Q: What does MACE-MPA-0 (machine-learned potential) give for CaZnPH [P63mc, No. 186]?
A: The lowest optical phonon frequency at Γ (imaginary shown as negative) is 89.81 cm⁻¹.

Q: What does SevenNet-l3i5 (machine-learned potential) give for the manganese aluminum indium nitride Mn2AlInN [P4/mmm, No. 123]?
A: The lowest optical phonon frequency at Γ (imaginary shown as negative) is 83.00 cm⁻¹.

Q: What does MACE-MPA-0 (machine-learned potential) give for the scandium copper aluminum oxide ScCu3AlO6 [R3m, No. 160]?
A: The lowest optical phonon frequency at Γ (imaginary shown as negative) is 32.84 cm⁻¹.

Q: What does PET-OMAD-S (machine-learned potential) give for the lithium indium gallium selenide LiInGa4Se8 [P-42m, No. 111]?
A: The lowest optical phonon frequency at Γ (imaginary shown as negative) is 41.56 cm⁻¹.

Q: What does PET-OMAD-S (machine-learned potential) give for Ga3SbAs2 [I-4m2, No. 119]?
A: The lowest optical phonon frequency at Γ (imaginary shown as negative) is 60.94 cm⁻¹.

Q: What does r2SCAN give for LuZrSbO6 [P312, No. 149]?
A: The lowest optical phonon frequency at Γ (imaginary shown as negative) is 87.09 cm⁻¹.

Q: What does PET-MAD-S 1.6 (machine-learned potential) give for intermetallic HfAg3 [P4/nmm, No. 129]?
A: The lowest optical phonon frequency at Γ (imaginary shown as negative) is 44.60 cm⁻¹.

Task: estimate the HSE06 result for the molybdenum rhenium gallium carbide MoReGaC [P-3m1, No. 164].
Answer: lowest optical phonon frequency at Γ (imaginary shown as negative) 50.71 cm⁻¹